DFT results

tetragonal Al4CON2 (I-42m) by r2SCAN meta-GGA → energy above the convex hull 72 meV atom⁻¹, atomisation energy per atom 5.80 eV per atom, D_calc 3.15 g/cm³
Cd3(BO3)2 (Pnnm) by r2SCAN meta-GGA → vibrational free energy at 50 K 83 meV atom⁻¹, vibrational free energy at 100 K 81 meV atom⁻¹, vibrational free energy at 200 K 71 meV atom⁻¹, vibrational free energy at 298 K 53 meV atom⁻¹, vibrational free energy at 600 K -33 meV atom⁻¹, vibrational free energy at 1000 K -199 meV atom⁻¹